Calculated properties

LaTi2BiO6 [R32] | DFT-PBEsol | cell volume per atom: 12.0 Å³/atom